DFT results

formula & symmetry & case & theory & remark & formation energy per atom [eV per atom] & measured \\
\hline
Cs2 Pt3 S2 Se2 & Fmm2 & - & GGA-PBEsol & - & -0.74 & - \\
Mn3 Sn1 & P6$_3$/mmc & - & GGA-PBE & doubtful: it includes the strain energy of another functional's geometry & 0.12 & - \\
WC-type VN & P-6m2 & - & GGA-PBEsol & - & -1.41 & VN (Fm-3m): formation enthalpy = -52 kcal/mol (298 K) \\
InGaAl2S6 & R3 & - & r²SCAN+D4 & - & -1.02 & - \\
hexagonal WSi2 & P6222 & - & PET-MAD-S 1.6 (machine-learned potential) & - & -0.24 & WSi2 (I4/mmm): formation enthalpy = -93.5 kJ/mol (298 K) \\
Sb3 Sc1 Se2 Te4 & Pm & nanosheet, 1 layer & rev-vdW-DF2 & - & -0.44 & - \\
Cd1 Mg1 O3 Zn1 & Cm & - & GGA-PBE & doubtful: it includes the strain energy of another functional's geometry & -1.66 & - \\
Au2 Ba1 O4 Pb1 & C2/m & - & MACE-MPA-0 (machine-learned potential) & - & -1.17 & - \\
Br3 Cl1 Cs6 O1 & R-3c & - & r²SCAN & - & -1.90 & - \\
Pt4Te3SSe4 & - & sheet & GGA-PBEsol & - & -0.33 & - \\
Pd1 Pt1 Te2 & R3m & - & LDA & doubtful: it includes the strain energy of another functional's geometry & -0.20 & - \\
Al3 As6 Ga2 In1 & Cm & - & r²SCAN & - & -0.51 & - \\
Mo1 Nb1 Si8 W2 & Cmmm & - & PET-OMat-S (machine-learned potential) & - & -0.40 & - \\
Cs1 K1 Na2 & P4/mmm & - & PBE+D3(BJ) & - & 0.04 & - \\
Ga3ScAl2N6 & P31m & - & r²SCAN & doubtful: it includes the strain energy of another functional's geometry & -1.20 & - \\
Ag1 Si1 Y1 & P-62m & - & GGA-PBE & doubtful: it includes the strain energy of another functional's geometry & -0.62 & - \\
Nb1 O6 Sr2 Ti1 & P4/mmm & - & MACE-MPA-0 (machine-learned potential) & - & -3.11 & - \\
SnPt2S2Se4 & C2 & sheet, 1 layer & r²SCAN+D3(BJ) & - & -0.41 & - \\
NbMo3Se8 & Pmm2 & - & rVV10 & - & -0.64 & - \\
In3GaAs2Sb2 & Pm & - & r²SCAN+D3(BJ) & doubtful: it includes the strain energy of another functional's geometry & -0.02 & - \\
Al1 As1 In2 P2 & P3m1 & - & LDA & doubtful: it includes the strain energy of another functional's geometry & -0.29 & - \\
Mo2 Ta2 W1 & Fmmm & - & GGA-PBE & doubtful: it includes the strain energy of another functional's geometry & -0.05 & - \\
As1 Ga1 In1 N1 & I2$_1$2$_1$2$_1$ & - & PET-OMAD-S (machine-learned potential) & - & -0.13 & - \\
Al1 In1 O6 Sc2 & R3 & - & GGA-PBE & doubtful: it includes the strain energy of another functional's geometry & -2.84 & - \\
Ag1 Cl4 Cs2 Li1 & P4mm & - & GGA-PBEsol & - & -1.60 & - \\
Sb4Se3Te3 & C2/m & - & GGA-PBEsol & doubtful: it includes the strain energy of another functional's geometry & -0.16 & - \\
Ge3 Ni1 Pt2 Ti3 & I-4m2 & - & MACE-MPA-0 (machine-learned potential) & - & -0.77 & - \\
K1 Na1 Nb1 O6 Ta1 & Pmm2 & - & GGA-PBE & - & -2.60 & - \\
Ga1 In1 Te2 & I4/mcm & - & RPBE & doubtful: it includes the strain energy of another functional's geometry & -0.27 & - \\
Ge2 Si1 Sn1 & P3m1 & - & GGA-PBE & doubtful: it includes the strain energy of another functional's geometry & 0.13 & - \\
niggliite (PtSn) & - & - & MACE-MPA-0 (machine-learned potential) & - & -0.59 & formation enthalpy = -117 kJ/mol (NiAs type, 298 K) \\
Ga8Se5S3 & P3m1 & - & PBE+D3(BJ) & - & -0.61 & - \\